SevenNet-0 (machine-learned potential) gives Ga<sub>5</sub>Al<sub>2</sub>As<sub>3</sub>Sb<sub>4</sub> [R3m] a bulk modulus B<sub>0</sub> of 47 GPa.
PBEsol predicts that MgZnLa2In2 [Cmcm] (remark: doubtful: it relaxed to a cell whose proportions differ from the given one's by over 8%) has a bulk modulus B<sub>0</sub> of 50 GPa.
PBEsol gives Ta<sub>8</sub>Co [I4/mmm] a bulk modulus B<sub>0</sub> of 213 GPa.
PET-OMat-S (machine-learned potential) predicts that Cu3BrI2 [Imm2] has a bulk modulus B<sub>0</sub> of 41 GPa.
SevenNet-l3i5 (machine-learned potential) gives ZnPbO3 [R32] a bulk modulus B<sub>0</sub> of 126 GPa.
EAM (force field) predicts that NiW<sub>8</sub> [I4/mmm] has a bulk modulus B<sub>0</sub> of 269 GPa.
PBEsol gives TiTcPtAl [F-43m] a bulk modulus B<sub>0</sub> of 225 GPa.
MACE-MPA-0 (machine-learned potential) gives ZrTi<sub>5</sub>Ga<sub>2</sub>O<sub>2</sub> [Amm2] a bulk modulus B<sub>0</sub> of 160 GPa.
PBEsol gives IrCuZn<sub>6</sub> [Pmm2] a bulk modulus B<sub>0</sub> of 137 GPa.
MACE-MPA-0 (machine-learned potential) gives CrCo<sub>5</sub> [P4/mmm] a bulk modulus B<sub>0</sub> of 211 GPa.
SevenNet-0 (machine-learned potential) gives MnCo<sub>2</sub>In<sub>3</sub> [P4/mmm] a bulk modulus B<sub>0</sub> of 102 GPa.
r²SCAN predicts that Ca<sub>2</sub>MgAu<sub>2</sub> [Immm] has a bulk modulus B<sub>0</sub> of 54 GPa.
PET-OMat-S (machine-learned potential) predicts that Li<sub>2</sub>S [P6<sub>3</sub>/mmc] has a bulk modulus B<sub>0</sub> of 39 GPa. When Li2S (Fm-3m) is measured, the bulk modulus is 52 GPa.
rVV10 predicts that Nb<sub>2</sub>Hf<sub>2</sub>S<sub>7</sub>Te [Pm] has a bulk modulus B<sub>0</sub> of 43 GPa.
PET-MAD-S 1.6 (machine-learned potential) predicts that SeO<sub>3</sub> [R-3c] has a bulk modulus B<sub>0</sub> of 148 GPa.
r²SCAN gives YHfGe [P4/nmm] (with the lattice vectors of YTiGe) a bulk modulus B<sub>0</sub> of 125 GPa.
r²SCAN gives NbNi<sub>6</sub>Ge<sub>6</sub> [P6/mmm] a bulk modulus B<sub>0</sub> of 176 GPa.
r²SCAN predicts that Ti5WRu4 [P4/mmm] has a bulk modulus B<sub>0</sub> of 222 GPa.
PET-OMat-S (machine-learned potential) predicts that Ru<sub>2</sub>CuAl<sub>2</sub>Ga [I4/mmm] has a bulk modulus B<sub>0</sub> of 158 GPa.
MACE-MPA-0 (machine-learned potential) gives Ni2RhAl3 [P3m1] a bulk modulus B<sub>0</sub> of 137 GPa.
MACE-MPA-0 (machine-learned potential) gives Al<sub>5</sub>P<sub>2</sub>As<sub>2</sub>Sb [C2] (with the lattice vectors of Ga<sub>5</sub>P<sub>2</sub>As<sub>2</sub>Sb) a bulk modulus B<sub>0</sub> of 77 GPa.
PBEsol gives Cr<sub>4</sub>Sn [I4/m] a bulk modulus B<sub>0</sub> of 226 GPa.
LDA predicts that Y<sub>4</sub>P<sub>3</sub>Bi [Pm-3m] has a bulk modulus B<sub>0</sub> of 87 GPa.
PBEsol gives HfAuGa [P-62m] (with the lattice vectors of HfRhGa) a bulk modulus B<sub>0</sub> of 211 GPa.